First-principles data

Formula; Space group; Theory; Lowest optical phonon frequency at Γ (imaginary shown as negative) [cm⁻¹]; Average ε∞; Direction-averaged lattice contribution to the thermal conductivity at 300 K [W/(m·K)]; Phonon thermal conductivity κph in the plane normal to c at 300 K [W/(m·K)]; c-axis lattice thermal conductivity at 300 K [W/(m·K)]; Average lattice thermal conductivity of the isotopically pure crystal at 300 K [W/(m·K)]
CsNaLi2Te2; P4mm; PBEsol; 51.89; 4.707; 1.158; 1.463; 0.548; 1.167